Task: estimate the mBJ result for AlScFe<sub>2</sub>O<sub>6</sub> (R3).
Answer: maximum local spin moment 4.041 Bohr magnetons

Q: What does PBE+U give for Rb2Mn2O3 (I213)?
A: The maximum local spin moment is 4.450 Bohr magnetons.

Task: estimate the rev-vdW-DF2 result for MnI2 (P-3m1) (at 6 GPa) (remark: not the ground state).
Answer: maximum local spin moment 4.271 Bohr magnetons
Measurements on MnI2 (hexagonal, P-3m1) at ambient pressure find an ordered moment of 4.6 μB (for Mn, neutron diffraction).

Q: What does PBE give for a freestanding sheet of CrGaBr<sub>6</sub>?
A: The maximum local spin moment is 2.932 Bohr magnetons.